[MGGAC] SnPtS₂Se₂ [C2/m]: hole conductivity effective mass (directional harmonic mean) = 0.461 mₑ
[r2SCAN] Ba₂MgTe₂F₂ [P4̄m2] (remark: doubtful): hole conductivity effective mass (directional harmonic mean) = 0.886 mₑ
[TASK] ordered Sc₀.₂₅Ga₀.₂₅Al₀.₅N [Cm]: hole conductivity effective mass (directional harmonic mean) = 1.961 mₑ
[r2SCAN] FeTeSe [Pmn2₁]: hole conductivity effective mass (directional harmonic mean) = 0.527 mₑ
[PBEsol] AuGaSe₂ [P4₂/m]: hole conductivity effective mass (directional harmonic mean) = 0.620 mₑ, G_Hill = 5.55 GPa, Hill-averaged Young's modulus = 13.87 GPa, c11 = 12.46 GPa, c12 = 1.75 GPa
[vdW-DF2] BeZnTe2 [Pmn21]: hole conductivity effective mass (directional harmonic mean) = 0.278 mₑ, G_Hill = 26.14 GPa, Hill-averaged Young's modulus = 64.91 GPa, Poisson's ratio from the Hill-averaged bulk and shear moduli = 0.241, longitudinal sound speed in the polycrystalline material = 3.956 km s⁻¹
[PBEsol] RbCsSc2Te4 [P-6m2]: hole conductivity effective mass (directional harmonic mean) = 0.322 mₑ, G_Hill = 18.71 GPa, Hill-averaged Young's modulus = 47.02 GPa, c11 = 53.05 GPa, c12 = 20.39 GPa
[r2SCAN] Au₂CdGeSe₂S₂ [P1]: hole conductivity effective mass (directional harmonic mean) = 0.597 mₑ
[OFR2] MgGeN₂ (magnesium germanium nitride) [P6₃/mmc]: hole conductivity effective mass (directional harmonic mean) = 1.085 mₑ
[r²SCAN+rVV10] SrBi₂S₄ [R3̄m]: hole conductivity effective mass (directional harmonic mean) = 0.934 mₑ
[r2SCAN] Co₄Sb₃AsS₄ [P1] (remark: doubtful): hole conductivity effective mass (directional harmonic mean) = 0.539 mₑ
[WC] ordered Cs₀.₄Li₀.₆I [C2/m]: hole conductivity effective mass (directional harmonic mean) = 0.879 mₑ
[r2SCAN] BiSeO [I4/mmm] (remark: doubtful): hole conductivity effective mass (directional harmonic mean) = 0.627 mₑ
[r²SCAN+rVV10] Pb₂TeCl₂ [R3̄m]: hole conductivity effective mass (directional harmonic mean) = 0.988 mₑ
[AM05] LiMg₂AlO₄ [I4̄2m] (remark: doubtful): hole conductivity effective mass (directional harmonic mean) = 3.616 mₑ
[PBEsol] Cs₂AsCl₅ [I4mm] (remark: doubtful): hole conductivity effective mass (directional harmonic mean) = 2.455 mₑ
[PBEsol] NaBe₄As₃ [R3̄m]: hole conductivity effective mass (directional harmonic mean) = 0.317 mₑ, G_Hill = 41.62 GPa, Hill-averaged Young's modulus = 101.7 GPa, c11 = 156.1 GPa, c12 = 39.06 GPa
[PBEsol] ordered Mg₀.₅Zn₁.₅GeO₄ [Cm]: hole conductivity effective mass (directional harmonic mean) = 1.357 mₑ, max. Γ phonon freq. (computed cell) = 682.5 1/cm
[HISS] ordered PbS₀.₂₅Se₀.₅Te₀.₂₅ [C2/m] (remark: doubtful): hole conductivity effective mass (directional harmonic mean) = 0.133 mₑ
[BEEF-vdW] AlB₂P₂Sb [P3m1]: hole conductivity effective mass (directional harmonic mean) = 0.286 mₑ, G_Hill = 74.83 GPa, Hill-averaged Young's modulus = 179.7 GPa, c11 = 199.2 GPa, c12 = 46.90 GPa
[mBJ] Mg2CdZnS4 [R3m]: hole conductivity effective mass (directional harmonic mean) = 0.787 mₑ
[r2SCAN] ordered Al₀.₅Ga₀.₅VO₄ [Cm] (remark: doubtful: two programs disagree under PBEsol): hole conductivity effective mass (directional harmonic mean) = 2.397 mₑ
[vdW-DF2] Be₄CdSSe₄ [Imm2]: hole conductivity effective mass (directional harmonic mean) = 0.432 mₑ
[r2SCAN] Ge₆Se₂Te₃S [C2] (remark: doubtful): hole conductivity effective mass (directional harmonic mean) = 0.127 mₑ
[HLE16] Cs₂ZnCl₄ (dicesium zinc tetrachloride) [I4/mmm] (remark: doubtful): hole conductivity effective mass (directional harmonic mean) = 2.349 mₑ
[r²SCAN+D3(BJ)] Ir4SO3Cl4 [P3m1]: hole conductivity effective mass (directional harmonic mean) = 1.788 mₑ, max. Γ phonon freq. (computed cell) = 515.3 1/cm
[GAM] Na₄LiInO₄ [C2] (remark: doubtful): hole conductivity effective mass (directional harmonic mean) = 2.151 mₑ
[HLE16] CsKLi2Cl4 [Cmmm] (remark: doubtful): hole conductivity effective mass (directional harmonic mean) = 2.349 mₑ
[LDA] ZnWN₂ [P6₃/mmc] (remark: doubtful: the gap is so narrow that the bands may be inverted): hole conductivity effective mass (directional harmonic mean) = 0.666 mₑ
[PBEsol] NaAuAl₂Se₄ [I4̄]: hole conductivity effective mass (directional harmonic mean) = 1.362 mₑ, max. Γ phonon freq. (computed cell) = 356.3 1/cm
[SCAN+rVV10] YSbO3 [R3m] (remark: doubtful): hole conductivity effective mass (directional harmonic mean) = 2.110 mₑ
[r2SCAN] NaSnAs [P3m1]: hole conductivity effective mass (directional harmonic mean) = 0.407 mₑ